First-principles data

DFT-r2SCAN gives vacancy-compensated Eu-doped Pca2₁ ZrO2, Eu on 6.25% of cation sites and vacancies on 1.56% of O sites (stress-free, one quasi-random Zr30Eu2O63 cell) (remark: not checked against measurements) a Hill bulk modulus of 205 GPa and a Hill shear modulus of 95 GPa.

DFT-PBEsol gives polar o-phase Hf0.5Zr0.5O2 (Pca2_1) doped with Ca on 3.12% of cation sites, with 1.56% of the O sites vacant for charge compensation and a further 1.56% vacant uncompensated (stress-free, one quasi-random Zr16Hf15CaO62 cell) (remark: not checked against measurements) a Hill bulk modulus of 209 GPa and a Hill shear modulus of 99 GPa.

DFT-r2SCAN gives polar orthorhombic (Pca21) Hf0.5Zr0.5O2 with Gd on 12.5% of the cation sites and F on 6.25% of the anion sites (stress-free, one quasi-random Hf14Zr14Gd4O60F4 cell) (remark: not checked against measurements) a Hill bulk modulus of 203 GPa and a Hill shear modulus of 100 GPa.

DFT (LDA) gives cation-codoped polar orthorhombic HfO2 containing Ca (3.12% of cation sites) and Mo (3.12% of cation sites) (stress-free, one quasi-random Hf30CaMoO64 cell) (remark: not checked against measurements) a Hill bulk modulus of 226 GPa and a Hill shear modulus of 115 GPa.

r²SCAN+rVV10 gives non-centrosymmetric orthorhombic Pca21 HfO2 with S on 6.25% of the anion positions (stress-free, Hf32O60S4 cell) (remark: not checked against measurements) a Hill bulk modulus of 212 GPa and a Hill shear modulus of 97 GPa.

r²SCAN+rVV10 predicts that cation-codoped polar orthorhombic HfO2 containing Al (12.5% of cation sites) and Mo (6.25% of cation sites) (stress-free, one quasi-random Hf26Al4Mo2O64 cell) (remark: not checked against measurements; uncertain, as one strain is very soft) has a Hill bulk modulus of 163 GPa and a Hill shear modulus of 85 GPa.

DFT-HSE06 gives cation-codoped polar orthorhombic ZrO2 containing Ge (3.12% of cation sites) and Ce (3.12% of cation sites) (stress-free, one quasi-random Zr30GeCeO64 cell) (remark: not checked against measurements) a Hill bulk modulus of 196 GPa and a Hill shear modulus of 98 GPa.

DFT-HSE06 predicts that polar orthorhombic (Pca21) Hf0.5Zr0.5O2 with Ge on 6.25% of the cation sites and Ce on 6.25% of the cation sites (stress-free, one quasi-random Hf14Zr14Ge2Ce2O64 cell) (remark: not checked against measurements; uncertain, as one strain is very soft) has a Hill bulk modulus of 175 GPa and a Hill shear modulus of 80 GPa.

r²SCAN+rVV10 gives monoclinic (P21/c) Hf0.25Zr0.75O2 with Si on 6.25% of the cation sites (stress-free, one quasi-random Zr23Hf7Si2O64 cell) (remark: not checked against measurements) a Hill bulk modulus of 204 GPa and a Hill shear modulus of 89 GPa.

r²SCAN+rVV10 gives tetragonal P42/nmc ZrO2 with Tm substituting 6.25% of the cation sites and charge-compensating vacancies on 1.56% of the O sites (stress-free, one quasi-random Zr30Tm2O63 cell) (remark: not checked against measurements) a Hill bulk modulus of 194 GPa and a Hill shear modulus of 78 GPa.

DFT-HSE06 predicts that La,Y-codoped polar orthorhombic (Pca2_1) Hf0.5Zr0.5O2 with La on 6.25% and Y on 6.25% of the cation sites and compensating vacancies on 3.12% of the O sites (stress-free, one quasi-random Hf14Zr14La2Y2O62 cell) (remark: not checked against measurements) has a Hill bulk modulus of 195 GPa and a Hill shear modulus of 89 GPa.

r²SCAN+rVV10 gives tetragonal (P42/nmc) ZrO2 co-doped with 9.38 at.% La and 9.38 at.% V (cation basis) (stress-free, one quasi-random Zr26La3V3O64 cell) (remark: not checked against measurements; the tetragonal cell is distorted, and is tetragonal only on average) a Hill bulk modulus of 175 GPa and a Hill shear modulus of 52 GPa.